DFT results

At the ωB97M-V//ωB97X-D3(BJ) level, the gas-phase dissociation Co(OMe)⁻ → Co⁻ + OCH3 (remark: not checked against measurements) shows a fragmentation energy at 0 K of 3.24 eV.

At the r²SCAN+rVV10//rev-vdW-DF2 level, the reaction Ru(C2H5)Cp(CO)2* → Ru(cyclo[CCHCHCHCH])(C2H5)(CO)2* + H* on Ru(0001) precovered with 3.8 NH per nm² (1.59 nm² cell) (remark: the same calculation in rev-vdW-DF2 missed its lab check on clean surfaces' barriers; the barrier may be too high, as the path starts above the reactants' lowest state) shows a barrier height from the adsorbed reactant to the transition state of 0.47 eV, a transition-state energy referenced to the vapor-phase reactant of -2.29 eV and a transition-state destabilization relative to the clean surface, both energies referenced to the gas (positive = less stable) of 0.88 eV.

At the PBEsol + Landauer transport level, the Σ3 (112) symmetric tilt grain boundary about the [1-10] axis in CsCl-type RuAl, with Ag substituting for Al (boundary loaded with 1.15 solute atoms per nm²) (remark: the same calculation in r2SCAN missed its lab check on pure metals' clean boundaries; a lower, rearranged form isn't counted; may not be converged) shows an impurity-induced excess boundary resistance (resistance × area) of 0.079 fΩ m², a specific resistance of 0.701 fΩ m², an electron reflection coefficient R (mean) of 48.9 % and a Landauer conductance per unit area of 0.6979 ×10¹⁵ S/m².

At the DD-r²SCAN level, Ga-site Os (Os<sub>Ga</sub>) in monoclinic ZnGaInO<sub>4</sub> in P2/m (ordered cation distribution, stable (not metastable) configuration for each charge state) (remark: not checked against measurements) shows a charge-state +3 relaxation volume, Fermi level pinned to the valence band edge of 15.3 Å3 and a relaxation volume (charge state +3, electron reservoir at the CBM) of 26.3 Å3.

At the PBE0-D3(BJ)/SMD//B3LYP-D4 level, the aq. reaction producing NH<sub>3</sub> + Si(OH)<sub>3</sub>(NH<sub>2</sub>) from Si(OH)<sub>2</sub>(NH<sub>2</sub>)<sub>2</sub> + H<sub>2</sub>O (1 M in pure H2O, no dissociation, no explicit solvent waters) (remark: checked against only a few measurements) shows a G(products) − G(reactants) at 25 °C of -45.5 kJ mol⁻¹.

According to HSE06 (relaxed in HSE06), O-site F in amorphous In-Ga mixed oxide ([In]:[Ga] = 2:1) (O site, original bond lengths 1.81 Å (Ga), 2.14 Å (In), 2.28 Å (In), Fermi energy at the CBM, relative to ½F<sub>2</sub> and ½O<sub>2</sub>) (remark: a learned potential made the glass; not checked against measurements; one site in one model) has a defect formation energy, q = +1 of -1.53 eV and a defect formation energy, q = -1 of 1.53 eV.

At the rev-vdW-DF2 level, CH<sub>2</sub>N surface species on an Al<sub>3</sub>Ti(110) slab with aluminum termination shows a q<sub>ads</sub> (Bader) of -1.68 e, a ΔΦ upon adsorption (1 adsorbate per 1.4 nm²) of -0.18 eV and a highest adsorbate normal-mode frequency (harmonic approximation) of 3008 cm⁻¹.

At the ωB97M-V/C-PCM//B3LYP-D4 level, the aq. reaction producing GeH<sub>2</sub>F(SiH<sub>3</sub>) + SiH<sub>4</sub> from HF + GeH<sub>2</sub>(SiH<sub>3</sub>)<sub>2</sub> (1 M in pure H2O, no dissociation, no explicit solvent waters) (remark: checked against only a few measurements) shows a G(products) − G(reactants) at 25 °C of -32.1 kJ mol⁻¹.